Simulation summary

Crystal	Space group	Case	Functional	CQ(⁶⁹Ga) [MHz]	Voronoi spin population of the atom [electrons]
wurtzite gallium nitride	P63mc	rhodium interstitial (Rh_i), charge 0, spin 1/2, about C1 symmetry, nucleus: Ga with 3 N at 1.87 to 2.23 Å and 1 Rh at 2.21 Å, 2.21 Å from the atom with the most spin	DD-PBE0 on HSE06 geometries	77.4	0.005